{"formula": "Ti₄GaC₂As", "sg": "No. 187", "case": "Ta substitutional on Ti (site 2 of 2), substituted fraction x = 1/16", "xc": "HSE06", "density of states within about 0.4 eV of the Fermi energy [states/eV per atom]": 0.357}
{"formula": "PbSiGe6", "sg": "I-4", "xc": "revTPSS", "remark": "doubtful: it includes the strain energy of another functional's geometry", "formation energy [eV per atom]": 0.13}
{"formula": "Zr₂InAl", "sg": "No. 139", "xc": "PET-OMat-S (machine-learned potential)", "softest optical mode frequency at q = 0 (negative if unstable) [cm-1]": 125.4}
{"formula": "Ag₂TcI₆", "sg": "No. 148", "case": "sheet, 1L nanosheet", "xc": "rVV10", "density of states within about 0.2 eV of the Fermi energy [states/eV per atom]": 1.406}
{"formula": "MgLaPd2Ga", "sg": "I-4m2", "case": "neutral Ga-on-La antisite, 25-atom cell", "xc": "PBEsol", "density of states within about 0.4 eV of the Fermi energy [states/eV per atom]": 0.501}
{"formula": "(110)-oriented NbIr₅Ga₄ surface", "sg": "No. 123", "case": "d_slab = 6.2 Å", "xc": "r2SCAN", "WF [eV]": 4.88}
{"formula": "Sc6SbS4", "sg": "P21/m", "case": "Bi substituting for Sb, 1 in 4", "xc": "PBEsol", "density of states within about 0.4 eV of the Fermi energy [states/eV per atom]": 0.594}
{"formula": "BaTaIr", "sg": "P4/nmm", "xc": "r2SCAN", "V/N [Å³ per atom]": 27.8}
{"formula": "SnPb₂CdS₄", "sg": "No. 123", "xc": "PET-MAD-S 1.6 (machine-learned potential)", "bulk modulus [GPa]": 60}
{"formula": "Ca₃LaSn₁₂", "sg": "No. 123", "case": "neutral La antisite on the Ca site (site 1 of 2), 32 atoms per supercell, pure elements as reference", "xc": "r2SCAN+SOC", "remark": "doubtful: it includes the strain energy of another functional's geometry", "defect formation enthalpy ΔH_f [eV]": -0.81}
{"formula": "Mg₂NH", "sg": "No. 227", "xc": "SCAN+rVV10", "formation energy [eV per atom]": -0.70}
{"formula": "NbAu2", "sg": "P6/mmm", "case": "Na substituting for Nb, 1 in 9", "xc": "HSE06", "density of states within about 0.4 eV of the Fermi energy [states/eV per atom]": 0.322}
{"formula": "Cs₂CaI₄", "sg": "No. 139", "xc": "PBEsol", "hole eff. mass (directional harmonic avg.) [mₑ]": 1.641, "shear modulus (VRH average) [GPa]": 5.10, "polycrystalline Young's modulus (Hill) [GPa]": 13.49, "elastic stiffness coefficient c11 [GPa]": 28.69, "elastic stiffness coefficient c12 [GPa]": 3.21}
{"formula": "HgSe (mercury(II) selenide)", "sg": "No. 31", "case": "(100) surface plane, d_slab = 9.8 Å", "xc": "PET-OMAD-S (machine-learned potential)", "surface energy [J m⁻²]": 0.00}
{"formula": "ScPd₅S", "sg": "No. 123", "xc": "MS-B86bl", "density of states within about 0.4 eV of the Fermi energy [states/eV per atom]": 0.407}
{"formula": "(101̄0)-oriented SrCa₂O₃ surface", "sg": "No. 164", "case": "d_slab = 6.0 Å", "xc": "LDA", "VBM depth below vacuum [eV]": 1.63}
{"formula": "Ba₂ScSnO₆", "sg": "No. 123", "xc": "HISS", "V/N [Å³ per atom]": 14.1}
{"formula": "Cr₄Fe", "sg": "No. 87", "xc": "PBEsol", "V/N [Å³ per atom]": 11.0}
{"formula": "(010)-oriented double perovskite Ca₂AlTaO₆ surface", "case": "d_slab = 10.8 Å", "xc": "HSE06", "calculated direct band gap [eV]": 4.945}
{"formula": "K₂SCl₆", "sg": "No. 12", "xc": "r2SCAN", "separation of the closest pair of atoms [angstrom]": 2.322}
{"formula": "BSe (boron monoselenide)", "sg": "No. 160", "case": "sheet, 1L nanosheet", "xc": "PBEsol+D3(BJ)", "remark": "doubtful", "conduction-band effective mass [mₑ]": 0.42}
{"formula": "Bi2Te3", "sg": "R3m", "xc": "r2SCAN+D3(BJ)", "hole eff. mass (directional harmonic avg.) [mₑ]": 0.212, "measured": "Bi2Te3 (R-3m): hole mass 0.2 m_e (300 K)"}
{"formula": "Hf₂TiSnS₈", "sg": "No. 12", "xc": "HSE06+D3(BJ)", "calculated band gap [eV]": 1.24}
{"formula": "(112̄0)-oriented RbPdF₆ surface", "sg": "No. 166", "case": "d_slab = 11.6 Å", "xc": "r2SCAN+rVV10", "density of states within about 0.2 eV of the Fermi energy [states/eV per atom]": 1.390}